Calculated properties

## diamond cubic Si (Fd-3m), Sn on Si's site next to a vacancy of Si, charge -1, spin 1/2, about C2h symmetry
DD-PBE0 on HSE06 geometries results
remark: sensitive to the k-mesh
total spin population on the Si atoms: 1.00 electrons
total spin population on the Sn atoms: 0.00 electrons